Within DFT (r2SCAN), tetragonal MgIn2GeN4 in No. 121 is found to have a B0 of 149 GPa.